Simulation summary

Calculations on NiAs-type PtBi (space group P6₃/mmc, No. 194) with PET-OMat-S (machine-learned potential) yield a shear modulus (Hill average) of 30.41 GPa, a Young's modulus (Hill average) of 83.35 GPa, an elastic constant C11 of 141.0 GPa, an elastic constant C12 of 89.79 GPa, an elastic constant C13 of 77.60 GPa and an elastic constant C33 of 198.5 GPa.